formula  symmetry  case  method  result
Pt$_2$Ta  Immm  neutral Ta vacancy (V$_\text{Ta}$), 27 atoms/cell  DFT-PBEsol  DOS within ~0.4 eV of E$_F$ 0.554 states/eV per atom
ScMg$_{12}$  I4/mmm  Zn atom occupying a Mg lattice site (Zn$_\text{Mg}$) (10-fold site), x_Zn = 8.33%  DFT-HSE06  DOS within ~0.4 eV of E$_F$ 0.371 states/eV per atom
Pd$_3$Fe  P6$_3$/mmc  neutral interstitial B atom (B$_\text{i}$), 24 atoms/cell  r²SCAN+rVV10  DOS within ~0.4 eV of E$_F$ 0.618 states/eV per atom; electron spin polarization in an energy window around E$_F$ -54.32 %; net spin magnetization integrated over the cell 25.75 Bohr magnetons; maximum atom-resolved spin moment 3.586 Bohr magnetons
ZnSn$_6$CdO$_8$  Pm  -  r²SCAN+D3(BJ)  DOS within ~0.4 eV of E$_F$ 0.126 states/eV per atom
Al$_3$Cu$_2$PdZr$_3$  P$\bar{6}$2m  Ag atom occupying a Cu lattice site (Ag$_\text{Cu}$), sublattice concentration 1/12  DFT-HSE06  DOS within ~0.4 eV of E$_F$ 0.411 states/eV per atom
MgSr$_5$Ba$_3$  Imm2  -  AM05  DOS within ~0.4 eV of E$_F$ 1.081 states/eV per atom
Al$_3$CuTi$_2$  P3m1  neutral Al on the Ti site (Al$_\text{Ti}$) (next to 3 Al, 3 Cu and 6 Ti), 24 atoms/cell  DFT-HSE06  DOS within ~0.4 eV of E$_F$ 0.459 states/eV per atom
Al$_4$PtNi  P4/mmm  -  OFR2  DOS within ~0.4 eV of E$_F$ 0.421 states/eV per atom
V$_2$Nb$_3$C$_2$N$_3$  P3m1  neutral vanadium on the Nb site (site 3 of 3), 40 atoms/cell  DFT-PBEsol  DOS within ~0.4 eV of E$_F$ 0.537 states/eV per atom
La2AgGa10  C2/m  -  DFT-PBEsol  DOS within ~0.4 eV of E$_F$ 0.310 states/eV per atom
Co$_8$TaTi$_3$  R3m  neutral Co vacancy (V$_\text{Co}$) (site 1 of 4), 36 atoms/cell  DFT-PBEsol  DOS within ~0.4 eV of E$_F$ 1.346 states/eV per atom; net spin magnetization integrated over the cell 0.000 Bohr magnetons; maximum atom-resolved spin moment 0.000 Bohr magnetons
Ru4GeSi3  P4/mmm  -  DFT-PBEsol  DOS within ~0.4 eV of E$_F$ 0.160 states/eV per atom
Ga$_2$Zn$_3$La$_2$  C2/m  -  optB86b-vdW  DOS within ~0.4 eV of E$_F$ 0.616 states/eV per atom
HfTiSi4  Pmma  neutral Si vacancy (site 1 of 4), 48-atom cell  DFT-r2SCAN  DOS within ~0.4 eV of E$_F$ 0.239 states/eV per atom
MoGeO$_4$  I4$_1$md  -  DFT-r2SCAN  DOS within ~0.4 eV of E$_F$ 0.150 states/eV per atom; electron spin polarization in an energy window around E$_F$ 95.84 %
Ti$_5$W$_3$Si$_8$  Pmm2  neutral Si vacancy (V$_\text{Si}$) (site 2 of 4), 32 atoms/cell  DFT-r2SCAN  DOS within ~0.4 eV of E$_F$ 0.579 states/eV per atom